We ran r2SCAN+rVV10 on RaBa(O2)2 [P2_1/m, monoclinic] and found that its mean atomic volume is 17.1 Å3/atom.
We ran r2SCAN on the ZnTiN2 (112) surface [P-4m2, tetragonal] and found that its ionization energy is 4.39 eV.
We ran HSE06+D3 on HgMo2Te4 [P-3m1] and found that its net magnetic moment μ is 0.00 μB/atom.
When La2ThV2N6 [I4/mmm, tetragonal] is calculated with PBEsol, the G-modulus is 96 GPa and the elastic modulus (E) is 248 GPa.
When Zr7C4O2N2 [P-3m1, trigonal] is calculated with r2SCAN, the E_form is -1.76 eV per atom.
We ran r2SCANh on Ba7CrNb16O48 [Pm] and found that its E_form is -3.06 eV per atom.
We ran r2SCAN+rVV10 on Li2Sr2AgAsTe2 [P6_3/mmc, hexagonal] and found that its calculated min. direct gap is 0.88 eV.
We ran r2SCAN on Sc5Mg2Hf2Ga4B16 [R-3m] and found that its mean atomic volume is 11.3 Å3/atom.
We ran HSE06 on Li2ZnSe2 [P42/nmc] and found that its calculated energy gap is 2.76 eV.
When the LaNi2In2 (310) surface [C2/m, monoclinic] (no spin) is calculated with PBEsol, the WF is 3.83 eV.
When the Sc4SiTe3 (10-1) surface [P2/c, monoclinic] is calculated with r2SCAN, the WF is 3.53 eV.
When Ti4W5Re3Au3 [I4mm, tetragonal] is calculated with r2SCAN, the B0 is 237 GPa.